Computed values

With r2SCAN+rVV10, we obtain for the (001) surface of Y3Pt4Ga7 in C2/m a WF of 4.21 eV.
With PBEsol, we obtain for a (001)-oriented surface of Cs2Th3Te6 in C2/m a WF of 1.03 eV.
With r²SCAN, we obtain for a (211)-oriented surface of Zr6In2N in Fm-3m a WF of 3.70 eV.
With r2SCAN+rVV10, we obtain for a (001)-oriented surface of Ag2CuSbSe4 in I-42m a WF of 4.95 eV.
With r²SCAN, we obtain for a (110)-oriented surface of ThMgAu2 in Fm-3m a WF of 3.27 eV.
With r2SCAN+rVV10, we obtain for a (100)-oriented surface of LaIr2Ge2 in P4/nmm a WF of 4.10 eV.
Calculations on a (111)-oriented surface of Rh2SnAs in P2_1/c with r²SCAN yield a WF of 4.65 eV.
With r2SCAN+rVV10, we obtain for a (021)-oriented surface of Th3OsTe2 in C2/m a WF of 3.48 eV.
With r2SCAN+rVV10, we obtain for a (100)-oriented surface of La3Pt4In7 in C2/m a WF of 3.39 eV.
With r²SCAN, we obtain for a (10-11)-oriented surface of beryllium (Be) in P6_3/mmc a WF of 5.08 eV. In the lab, Be (P63/mmc) shows a work function of 5 eV (photoelectric effect).
With r2SCAN+rVV10, we obtain for a (001)-oriented surface of La5SnSe4 in I4/m a WF of 2.72 eV.
Calculations on a (21-30)-oriented surface of hexagonal Ni3Sn (treated as non-magnetic) with r²SCAN yield a WF of 4.35 eV.
With r²SCAN, we obtain for a (111)-oriented surface of Mn5Ga in C2/m a WF of 3.76 eV.
With r²SCAN, we obtain for the (110) surface of La2Pd2Ge in C2/c a WF of 2.22 eV.
Calculations on a (01-18)-oriented surface of TaNb2C2 in R-3m with r²SCAN yield a WF of 3.57 eV.
Calculations on a (0001)-oriented surface of Zr2Fe3Ge in P6_3/mmc with r²SCAN yield a WF of 3.64 eV.
Calculations on a (101)-oriented surface of GdIrGe in Pnma with r²SCAN yield a WF of 2.84 eV.
With PBEsol, we obtain for a (11-21)-oriented surface of BaPd3Cu2 in P6/mmm a WF of 3.92 eV.
Calculations on a (331)-oriented surface of Mn2VGa in Fm-3m with r²SCAN yield a WF of 3.90 eV.
With r²SCAN, we obtain for a (120)-oriented surface of ZrBi2 in Pnnm a WF of 4.18 eV.
Calculations on a (112)-oriented surface of MnFePd6 in P4/mmm with r²SCAN yield a WF of 4.79 eV.
With r²SCAN, we obtain for a (110)-oriented surface of Zr3Co4Ge4 in Immm a WF of 3.79 eV.
Calculations on a (010)-oriented surface of Mn2Ni5Ge in Pbam with r²SCAN yield a WF of 4.63 eV.
With r²SCAN, we obtain for a (310)-oriented surface of Nb3Ga2 in P4/mbm a WF of 4.24 eV.